Computed values

DFT (LDA) predicts that YAl₄N₅ (100) (space group C2/m) (8.7 Å film) (remark: doubtful: it includes the strain energy of another functional's geometry) has an E_surf of 2.70 J m-2.
rVV10 predicts that the (101̄0) face of cadmoselite (CdSe) (3.7 Å film) (remark: doubtful: it includes the strain energy of another functional's geometry) has an E_surf of 0.34 J m-2.
DFT (PBEsol) predicts that D023 ZrAl₃ (100) (space group I4/mmm) (6.0 Å film) has an E_surf of 1.89 J m-2.
SevenNet-l3i5 (machine-learned potential) gives ordered InP₀.₅Sb₀.₅ (112̄0) (space group R3̄m) (6.0 Å film) an E_surf of 0.36 J m-2.